Calculated properties

| Compound | Symmetry | Case | Theory | Distance from the Bi atom to its nearest neighbour, P (charge +2) [Å] | Displacement of the Bi atom from the lattice site (charge +2) [Å] | Distance from the Bi atom to its nearest neighbour, P (charge +1) [Å] | Displacement of the Bi atom from the lattice site (charge +1) [Å] | Distance from the Bi atom to its nearest neighbour, P (charge 0) [Å] | Displacement of the Bi atom from the lattice site (charge 0) [Å] |
|---|---|---|---|---|---|---|---|---|---|
| zinc-blende BP | F-43m | Bi on B's site | HSE06 hybrid DFT | 2.36 | 0.08 | 2.40 | 0.10 | 2.42 | 0.37 |